Calculated properties

| Crystal | Space group | System | Theory | Average distance from Li to its 2 nearest neighbors [Å] |
|---|---|---|---|---|
| barium lithium copper oxide (BaLiCuO2) | #74 | 1/1 superlattice | HSE06 | 1.826 |